Simulation summary

Calculations on a (110)-oriented triclinic AuLa$_3$S$_6$ surface [P$\bar{1}$] (3.6 Å film) with HSE06 hybrid DFT yield a conduction band minimum below the vacuum level of 4.0 eV.
Calculations on a (010)-oriented orthorhombic Ru$_2$Cr surface [Pnma] (6.0 Å film) with DFT (PBEsol) yield a mean density of states in a window of roughly ±0.2 eV centred on E$_F$ of 1.259 states/eV per atom, a spin polarisation near the Fermi level of 2.89 % and a maximum local spin moment of 1.677 μB.